First-principles data

Formula	Space group	Theory	Result
Ga8Li19C48	P-3m1	r2SCAN+rVV10	elongation of the equilibrium shape 1; flatness of the equilibrium shape 9.56; share of the equilibrium shape on its main form of face 83 %; mean surface energy of the equilibrium shape 0.60 J/m²; sphericity of the equilibrium shape 0.45
In3Zr9N10	R-3m	DFT (r2SCAN)	elongation of the equilibrium shape 1; flatness of the equilibrium shape 4.68; share of the equilibrium shape on its main form of face 72 %; mean surface energy of the equilibrium shape 0.68 J/m²; formation energy of a 5 nm particle -1.493 eV per atom; sphericity of the equilibrium shape 0.62
Sc5O	C2/c	DFT (r2SCAN)	elongation of the equilibrium shape 1.03; flatness of the equilibrium shape 1.04; share of the equilibrium shape on its main form of face 17 %; mean surface energy of the equilibrium shape 1.25 J/m²; formation energy of a 5 nm particle -0.781 eV per atom; sphericity of the equilibrium shape 0.96
wurtzite InN	P63mc	DFT (r2SCAN)	elongation of the equilibrium shape 1.45; flatness of the equilibrium shape 1; share of the equilibrium shape on its main form of face 31 %; mean surface energy of the equilibrium shape 1.69 J/m²; formation energy of a 5 nm particle 0.111 eV per atom; sphericity of the equilibrium shape 0.94
Sn7Ti3ScSbO16	P2/m	DFT (r2SCAN)	elongation of the equilibrium shape 1.59; flatness of the equilibrium shape 1.51; share of the equilibrium shape on its main form of face 45 %; mean surface energy of the equilibrium shape 0.43 J/m²; formation energy of a 5 nm particle -2.155 eV per atom; sphericity of the equilibrium shape 0.81
GaY3N	Pm-3m	r2SCAN+rVV10	elongation of the equilibrium shape 1; flatness of the equilibrium shape 1; share of the equilibrium shape on its main form of face 49 %; mean surface energy of the equilibrium shape 1.43 J/m²; formation energy of a 5 nm particle -0.923 eV per atom; sphericity of the equilibrium shape 0.94
Sc2SiTe	R-3m	r2SCAN+rVV10	elongation of the equilibrium shape 1; flatness of the equilibrium shape 1.03; share of the equilibrium shape on its main form of face 93 %; mean surface energy of the equilibrium shape 0.85 J/m²; formation energy of a 5 nm particle -0.912 eV per atom; sphericity of the equilibrium shape 0.82
Hg3Te2Se	Imm2	r2SCAN+rVV10	elongation of the equilibrium shape 1.22; flatness of the equilibrium shape 1.04; share of the equilibrium shape on its main form of face 52 %; mean surface energy of the equilibrium shape 0.26 J/m²; formation energy of a 5 nm particle -0.110 eV per atom; sphericity of the equilibrium shape 0.92
InHg2CuSe4	Cm	r2SCAN+rVV10	elongation of the equilibrium shape 1.34; flatness of the equilibrium shape 1.12; share of the equilibrium shape on its main form of face 26 %; mean surface energy of the equilibrium shape 0.38 J/m²; formation energy of a 5 nm particle -0.281 eV per atom; sphericity of the equilibrium shape 0.91
AgSb2Te3Cl	P2_1/m	r2SCAN+rVV10	elongation of the equilibrium shape 1.04; flatness of the equilibrium shape 1.29; share of the equilibrium shape on its main form of face 28 %; mean surface energy of the equilibrium shape 0.33 J/m²; formation energy of a 5 nm particle -0.197 eV per atom; sphericity of the equilibrium shape 0.91
Ta2Nb3Ni17TlSb2	P4/mmm	DFT (r2SCAN)	elongation of the equilibrium shape 1; flatness of the equilibrium shape 7.14; share of the equilibrium shape on its main form of face 79 %; mean surface energy of the equilibrium shape 0.66 J/m²; formation energy of a 5 nm particle -0.104 eV per atom; sphericity of the equilibrium shape 0.53
V3Te	Pm-3n	DFT (r2SCAN)	elongation of the equilibrium shape 1; flatness of the equilibrium shape 1; share of the equilibrium shape on its main form of face 47 %; mean surface energy of the equilibrium shape 1.80 J/m²; formation energy of a 5 nm particle 0.014 eV per atom; sphericity of the equilibrium shape 0.97
In4Na3CsTe8	Cc	r2SCAN+rVV10	elongation of the equilibrium shape 1.03
Re2Mo3Ba3Cs2O20	I-4	DFT (r2SCAN)	elongation of the equilibrium shape 1; flatness of the equilibrium shape 5.68; share of the equilibrium shape on its main form of face 72 %; formation energy of a 5 nm particle -2.419 eV per atom
Sn2Hf4N3	C2/m	DFT (r2SCAN)	elongation of the equilibrium shape 1.01; flatness of the equilibrium shape 3.88; share of the equilibrium shape on its main form of face 65 %; mean surface energy of the equilibrium shape 0.64 J/m²; formation energy of a 5 nm particle -1.165 eV per atom; sphericity of the equilibrium shape 0.65
Ba5Sb3	P63/mcm	r2SCAN+rVV10	elongation of the equilibrium shape 1; flatness of the equilibrium shape 1.2; mean surface energy of the equilibrium shape 0.61 J/m²; formation energy of a 5 nm particle -1.062 eV per atom; sphericity of the equilibrium shape 0.96; share of the equilibrium shape on {0001} 13 %